Computed values

BeZn2STe2 (P63mc); SOGGA; θD from elastic constants: 279.6 K
tetragonal Y2Ge3N4O3 (P-421m); DFT (PBEsol); θD from elastic constants: 513.0 K
tetragonal Li2PbGeSe4 (I-42m); DFT (PBEsol); θD from elastic constants: 206.3 K
orthorhombic WMo2Ge4Si2 (Fmm2); DFT (PBEsol); θD from elastic constants: 565.9 K